* the reaction Pt(CH3)3(Cp)* → Pt(CH3)2(Cp)* + CH3* on Si-terminated PtSi(011) (axes b < a < c) precovered with 5.7 I per nm², 1.58 nm² cell: rev-vdW-DF2 (remark: this method missed its lab check on clean surfaces' barriers; the surface itself rearranges; it binds differently on the clean surface) coverage-induced shift of the transition-state energy from its clean-surface value, both relative to the gas phase 1.13 eV
* alpha-Al2O3, pair made of a Hf dopant on an Al site and a La dopant on an Al site (Hf_Al–La_Al), lowest-energy configuration for each charge state: HSE06 (remark: not checked against measurements) lowest eigenvalue of the elastic dipole tensor in charge state +1, with the Fermi level at the VBM (positive for lattice expansion) 38.2 eV, elastic dipole tensor, middle principal component, q = +1, EF at VBM, positive if the defect expands the lattice 49.8 eV, largest eigenvalue of the defect force-dipole tensor at charge +1, with the Fermi level at the valence band edge (positive when the defect expands the lattice) 49.8 eV
* amorphous In-Ga-Zn oxide (In:Ga:Zn = 3:2:1), O atom (bonded to 4 In; 3.26 Å from the defect) at an O vacancy with one H 2.4 Å away (charge -1; as H on metal; the missing O was bonded to 1 In, 1 Ga and 2 Zn; the metals nearest to the vacant site are In at 1.7 Å, In at 1.9 Å, Ga at 2.5 Å, In at 2.5 Å and In at 3.4 Å): HSE06 on r2SCAN geometries (remark: such values missed their lab check; a learned potential made the glass; it may ionize in a larger cell; metals trap two of the electrons, and in HSE06 such forms are almost never as stable as charge +1) nuclear quadrupole coupling constant C_Q of ¹⁷O -1.97 MHz
* H2O2-mediated oxidation of the SiGe model compound Ge(GeH3)(SiH3)2–H at the Ge–H bond in water, single-step oxidation in 1 M etchant, 3 extra water molecules treated explicitly: PBE0-D3(BJ)/SMD//B3LYP-D4 (remark: this method missed its lab check; the change with temperature is unreliable; B3LYP-D4 and ωB97M-V disagree, so the saddle may be misplaced; ωB97M-V's barriers for Ge and SiGe are far above those from measured etch rates) per-bond log10 TST rate (rate in s⁻¹) for 1 M etchant at T = 80 °C -6.8
* a shorted capacitor of polar (Pca21) Hf0.5Zr0.5O2 (111) between Pt(111) electrodes, 6 cation planes thick, ordered alloy, fcc Pt strained to fit the film, abrupt single-domain model, polarization counted from cubic fluorite, with 1/2 N added for each outermost cation at its top interface, polarized toward the top interface: r2SCAN+rVV10 (remark: not checked against measurements; an electrode reconstructed) zero-field surface-normal polarization of the local structure at mid-thickness (cubic fluorite taken as P = 0) 29.1 μC/cm², electric displacement field (D) at the film midplane 28.1 μC/cm², out-of-plane strain εzz in the middle of the film (vs. bulk at the same in-plane lattice constants) 0.1 %
* metal-ferroelectric-metal stack of (001)-oriented P4mm PbZr0.5Ti0.5O3 and Ni(001) electrodes at zero bias, 16 cation planes thick, ending in (Zr,Ti)O2 below and PbO above, ordered alloy, fcc Ni strained to fit the film, single domain, polarized toward the top interface, planes counted from the interface that the polarization points away from: r2SCAN+rVV10 (remark: not checked against measurements) out-of-plane component of the cation–anion relative polar displacement for cation layer 7 0.35 angstrom, out-of-plane component of the cation–anion relative polar displacement for cation layer 8 0.46 angstrom, out-of-plane component of the cation–anion relative polar displacement for cation layer 9 0.35 angstrom, out-of-plane component of the cation–anion relative polar displacement for cation layer 10 0.46 angstrom, out-of-plane component of the cation–anion relative polar displacement for cation layer 11 0.35 angstrom, out-of-plane component of the cation–anion relative polar displacement for cation layer 12 0.46 angstrom
* vertically stacked bilayer of SnSSe over GaSe (SnSSe ordered S-Sn-Se from below) in AbbA CaB stacking, stacking listed bottom to top, anions in uppercase, layers strained to a common in-plane lattice constant: HSE06 on r2SCAN+rVV10 geometries (remark: not checked against measurements) VBM relative to the vacuum level above (at 0.21 of the way from Γ to K) -5.956 eV, VBM weight on layer 1 from the bottom 92 %, VBM weight on layer 2 from the bottom 8 %, E_CBM at M w.r.t. the vacuum above the top surface -4.914 eV, projected weight of the lowest-energy conduction band state on layer 1 from the bottom 1 %, projected weight of the lowest-energy conduction band state on layer 2 from the bottom 99 %
* MgO in Fm-3m, vanadium (V, which isn't a vacancy) on Mg's site, net spin 2 μB at charge +1 and 3 μB at charge 0: r2SCAN (remark: the carrier changes its orbital on the way; such barriers missed their lab check, and real ones can be far lower) non-radiative electron-capture barrier by Marcus theory, starting from charge state +1 0.41 eV, Marcus-theory energy barrier to hole capture, initial charge 0 0.62 eV
* single Ti atom adsorbed on the Cu(111) surface at a biaxial tensile strain of 3%: RPBE (remark: the same calculation in r2SCAN+rVV10 missed its lab check on metal adatoms) ΔE_ads from the free atom (negative = exothermic) -2.859 eV
* Si, pair made of a substitutional Au impurity and Fe at an interstitial site (Au_Si–Fe_i), charge 0, spin 3/2, about Cs symmetry, nucleus: Si with 4 Si at 2.35 to 2.41 Å and 1 Fe at 2.64 Å, 2.64 Å from the atom with the most spin: DD-PBE0 on HSE06 geometries Voronoi atomic spin population ρ 0.013 electrons
* the reaction Si3H8* → SiH3SiH2SiH2* + H* on Si-terminated tetragonal MoSi2(112) precovered with 3.6 (Cp) per nm², 1.65 nm² cell: rev-vdW-DF2 (remark: this method missed its lab check on clean surfaces' barriers; the layer rearranges into a higher form than its reference, and a lower one may exist; the search may have missed a lower arrangement of the layer; the clean surface's cell may differ in width; it binds differently on the clean surface) coverage-induced shift of the transition-state energy from its clean-surface value, both relative to the gas phase 0.92 eV
* Nb diffusion in bulk bcc Mo: RPBE (remark: the same calculation in r2SCAN missed its lab check) total activation energy for diffusion 3.98 eV
* amorphous gallium-zinc oxide (1:5 Ga:Zn), O atom (bonded to 2 Ga and 1 Zn; 3.69 Å from the defect) at interstitial H (charge -1; as H on metal; nearest metals Zn at 1.8 Å, Zn at 1.8 Å, Zn at 2.6 Å, Zn at 2.8 Å and Zn at 2.8 Å): HSE06 on r2SCAN geometries (remark: such values missed their lab check; a learned potential made the glass; usually not the lowest form at this charge; the sign means little, as η is near 1) nuclear quadrupole coupling constant C_Q of ¹⁷O 5.41 MHz
* Ruddlesden-Popper-type Sr4Ti3O10 in which Sr is partly replaced by La and Na (1 and 1, respectively, per 2 formula units), most stable ordering found, relaxed to zero stress, space group P1, a ≤ b in the undistorted Ruddlesden-Popper cell, single domain at 0 K, clamped lattice: r2SCAN+rVV10 with PBEsol's Born charges and ε∞ (remark: this method missed its lab check; the Ruddlesden-Popper cell can't hold tilts that may lower it; the cell is polar, so this may be a frozen ferroelectric's response; its force constants are noisier than usual) average total (electronic + ionic) dielectric constant 108, zero-frequency relative permittivity along a 169, static permittivity in the b direction 129, static permittivity parallel to the c axis 25.9
* the reaction Si3H8* → SiH3SiH2SiH2* + H* on Si-terminated Mo3Si(110) precovered with 8.9 Cl per nm², 1.35 nm² cell: rev-vdW-DF2 (remark: the barrier may be too high, as the path starts above the reactants' lowest state; the saddle has no imaginary mode on a rigid slab; the layer rearranges into a higher form than its reference, and a lower one may exist; the barrier may be too low, as DFT didn't follow the whole path) stretched Si-H bond length in the TS geometry (bond breaking) 1.86 angstrom, Bader charge on the adsorbate in the transition state (net) -0.10 e, ZPE correction to the forward barrier -0.01 eV
* amorphous In-Zn oxide (In:Zn = 1:3), O atom (bonded to 4 Zn; 3.55 Å from the defect) at an O vacancy (charge 0; the missing O was bonded to 4 Zn; nearest metals Zn at 1.6 Å, Zn at 1.8 Å, Zn at 1.9 Å, Zn at 2.1 Å and Zn at 3.5 Å): r2SCAN (remark: such values missed their lab check; a learned potential made the glass) nuclear quadrupole coupling constant C_Q of ¹⁷O -2.83 MHz, EFG asymmetry parameter η 0.62
* amorphous 2:3:1 indium-gallium-zinc oxide, O atom (of a hydroxyl; neighbours Ga at 1.85 Å (which has 4 O), In at 2.21 Å (6 O); H at 1.000 Å; 1.0 Å from the defect) at interstitial H (charge +1; as a hydroxyl; nearest metals Ga at 2.4 Å, In at 2.6 Å, In at 2.9 Å, Zn at 3.0 Å and Ga at 3.1 Å), broadened by 1 eV, energy scale aligned to the experimental peak of ZnO: LAK with a full core hole on r2SCAN geometries (remark: not checked against measurements; a learned potential made the glass; includes a lasting rearrangement of the glass) O K-edge absorption cross section at the 1st of 3 peaks 0.84 Mb, σ_abs at O K-edge peak 2 of 3 1.30 Mb, σ_abs at the 3rd of 3 O K-edge peaks 0.56 Mb
* a shorted capacitor of polar (Pca21) Hf0.5Zr0.5O2 (001) between Mo(110) electrodes, 8 cation planes thick, ordered alloy, bcc Mo strained to fit the film, abrupt single-domain model, polarization counted from cubic fluorite, with Sr in place of all the outermost cations and 1 O removed for each outermost cation at its top interface, polarized toward the top interface: TASK on r2SCAN+rVV10 geometries (remark: the same calculation in HSE06 missed its lab check; the film became distorted at an interface) electron injection barrier at the electrode from which the polarization points away 2.27 eV, electron Schottky barrier height with polarization pointing toward the interface 2.86 eV, Φp (P pointing away from the interface) 3.10 eV, Schottky barrier for holes ΦBp (P toward the contact) 2.52 eV
* bare Ir(111), band of the umbrella of CH3 bonded to Ir (one mode per cell) at the reacting site after the step SiMe3* → SiMe2* + Me* (earlier: SiMe3(NMe2) dissociates at its bond to NMe2), 1.0 nm² cell: r2SCAN+rVV10 (remark: such values missed their lab check in r2SCAN+rVV10; the product may have lower forms) harmonic normal-mode frequency 1186 cm^-1, harmonic frequency ω of the deuterated analog (D for H) 905 cm^-1
* an O vacancy with added H and OH near the interface of SiO2 on Si(001) (model 3), 0.4 Å into the amorphous SiO2 from interface 1: TASK (remark: one site in one model; shallow levels aren't counted; a lower structure may be missing; its depth differs with its charge) q for all EF within the Si band gap 0.00 e
* an O vacancy with added H near the interface of SiO2 on the polar faces of GaN, 1.2 Å into the amorphous SiO2 from interface 1, the Ga face, (0001), of GaN against SiO2: HSE06 (remark: one site in one model; includes a wider rearrangement of the stack; not checked against measurements) H binding energy (positive if bound) relative to interstitial H 3.9 Å into amorphous SiO2, Fermi level at the CBM of GaN 0.98 eV
* originally adsorbate-free β-Si3N4(10-10) following uptake of 3.0 H atoms nm⁻², 1.32 nm^2 surface supercell: r2SCAN+rVV10 (remark: a rebuilt layer, which a real surface needn't reach) ΔE_vac vs. the unmodified surface (referenced to the potential deep in the slab) -0.74 eV
* amorphous SiO2 with 4.1 Si-CH3 per nm², one impact of a neutral 15 eV Ar atom, normally incident, offset 0.1 Å from the centre of the widest interatomic gap at the top, straight-line path 1.83 Å from one O 1.7 Å below the top and 1.53 Å from a second O 2.5 Å below the top, Ts = 0 K, at maximum projectile force: r2SCAN (remark: not checked against measurements; one trajectory, not a mean; a learned potential made the glass) potential energy V (zero for the slab at rest with the projectile far away) 7.21 eV
* amorphous 1:4:1 indium-gallium-zinc oxide, Ga atom (bonded to 4 O; 3.48 Å from the defect) (the higher in coupling of 2 such) at an O vacancy (charge +2; the missing O was bonded to 3 Ga; nearest metals Ga at 2.4 Å, Ga at 2.7 Å, Ga at 2.9 Å, Ga at 3.3 Å and Ga at 3.5 Å): r2SCAN (remark: such values missed their lab check; a learned potential made the glass) NQCC C_Q for Ga-71 22.1 MHz, EFG asymmetry parameter η 0.22
* antipolar orthorhombic (Pbca) ZrO2 with S on 1.56% of the anion sites, stress-free, Zr32O63S cell: HSE06 on r2SCAN+rVV10 geometries (remark: not checked against measurements) ΔE vs. Pca2_1 -10.4 meV per formula unit
* amorphous gallium-zinc oxide (5:1 Ga:Zn), O atom (neighbours Ga at 1.87 Å (which has 4 O), Ga at 1.90 Å (5 O), Ga at 1.92 Å (4 O); 2.57 Å from the defect) at interstitial H (charge -1; as H on metal; nearest metals Ga at 1.7 Å, Zn at 1.7 Å, Ga at 3.0 Å, Ga at 3.1 Å and Ga at 3.2 Å): r2SCAN ΔSCF (remark: not checked against measurements; a learned potential made the glass; usually not the lowest form at this charge; includes a lasting rearrangement of the glass; without the cell's charged background, about 0.2 eV higher per unit of positive charge) O 1s core-level binding energy shift relative to the O average in the defect-free film -0.07 eV
* TiN in Fm-3m, free-standing 1.06 nm thick (100) film, 5 atomic layers, with 5.6 Cl atoms/nm² adsorbed in an ordered layer on the top face, 300 K, current along [011]: PBEsol on rescaled r2SCAN geometries (remark: not checked against measurements) ballistic conductance per unit width for a Fermi level shift of -0.2 eV 13.1 G₀/nm, ballistic conductance per unit width for a Fermi level shift of -0.1 eV 13.8 G₀/nm, ballistic conductance per unit width for a Fermi level shift of +0.1 eV 16.2 G₀/nm, ballistic conductance per unit width for a Fermi level shift of +0.2 eV 16.7 G₀/nm
* In on Hf's site near the interface of amorphous HfO2 on amorphous InGa3Zn2O8, 0.6 Å into the amorphous HfO2 from interface 2, at a site bonded to 6 O: HISS (remark: one site in one model; shallow levels aren't counted; includes a wider rearrangement of the stack) stable charge state at the VBM of amorphous InGa3Zn2O8 1 e, most stable charge state when EF lies at the CBM of a-InGa3Zn2O8 -1 e
* AlSb (F-43m) with Ge on 1.56% of the Sb sites (2.7×10²⁰ cm⁻³), periodic array of neutral dopants, at the undoped r2SCAN+rVV10 lattice, no spin-orbit coupling: r2SCAN (remark: not checked against measurements) ratio of doped to pristine band group velocity at the Fermi level, with supercell folding corrected for 0.98, unfolded spectral weight at the Fermi level 97 %, Ge contribution to the band at the Fermi level 2.5 %, projection of the pristine host band onto the atom the dopant replaces, at the Fermi surface 1.4 %
* Sn in place of one Ti atom 5.1 Å below the Si/Ti-terminated Ti5Si3(0001) surface: RPBE on rescaled rev-vdW-DF2 geometries (remark: the same calculation in rev-vdW-DF2 missed its lab check on pure metals) substitutional defect formation energy with chemical potentials from solid α-Sn and solid Ti 2.17 eV
* interstitial H at the coherent interface of C54 TiSi2(001) with O-terminated α-quartz SiO2(0001), solute density one per 0.59 nm², 1:1 coincidence cell, 0.1° rotation, SiO2 strained by -2.9% and -3.4%, cell setting with a shortest and c longest: PBEsol (remark: the same calculation in r2SCAN missed its lab check; an idealized interface, with no sites tried inside the SiO2; the fracture surfaces are metastable; the conductor would break within itself first; the bare oxygen-rich face may have a lower form) solute-induced change in the work of separation per solute atom in the Rice-Wang model, solute on the TiSi2 side after fracture (negative = embrittling) -1.07 eV
* trigonal YOF, Ba dopant on an Y site (Ba_Y): r2SCAN nearest-neighbour Ba–O distance, charge state +1 2.50 angstrom, off-center displacement of Ba (charge state +1) 0.14 angstrom, nearest-neighbour Ba–F distance, charge state 0 2.49 angstrom, off-center displacement of Ba (charge state 0) 0.14 angstrom